Calculated properties

slab model of the monoclinic Hf0.5Zr0.5O2 (-111) surface (P21/c, free-standing, 5 cation layers), interleaved Hf and Zr planes, top and bottom surfaces each with 4 H2O adsorbed per 44 Å² cell / LDA on r²SCAN+rVV10 geometries (remark: not checked against measurements) / formation energy relative to monoclinic P21/c bulk and gas-phase H2O at 0 K -228.4 meV per cation
slab model of the orthorhombic Pca21 HfO2 (010) surface (free-standing, 8 cation layers), polar axis: c, adsorbed H2O: 2 per face, cell area: 26 Å² / one-shot HSE06 on r²SCAN+rVV10 orbitals and geometries (remark: not checked against measurements) / formation energy relative to monoclinic P21/c bulk and gas-phase H2O at 0 K 58.0 meV per cation / energy of the parent bulk crystal relative to the bulk monoclinic (P21/c) phase 71.9 meV per cation
slab model of the orthorhombic Pca21 ZrO2 (010) surface (free-standing, 6 cation layers), polar axis: c, adsorbed H2O: 2 per face, cell area: 27 Å² / r²SCAN on r²SCAN+rVV10 geometries (remark: not checked against measurements) / formation energy relative to monoclinic P21/c bulk and gas-phase H2O at 0 K 4.8 meV per cation / energy of the parent bulk crystal relative to the bulk monoclinic (P21/c) phase 50.0 meV per cation